| Formula | Case | Method | Remark | Harmonic vibrational frequency [cm⁻¹] |
|---|---|---|---|---|
| amorphous SiO2 with 4.1 OH per nm² | band of the N-C stretch of CH3 bonded to N (mixed with the C-C stretch of CH3 bonded to C; the lower in wavenumber of 2 such; one mode per cell) at the reacting site before the step (O)2Hf(NEtMe)2* + H2O → (O)2Hf(NEtMe)(OH)* + HNEtMe (earlier: Hf(NEtMe)4 binds at O-H and loses NEtMe as HNEtMe, then the grafted group loses NEtMe as HNEtMe to another O-H), 1.5 nm² cell | rev-vdW-DF2 | such values missed their lab check in r2SCAN+rVV10; one small patch, and a learned potential made the glass | 978 |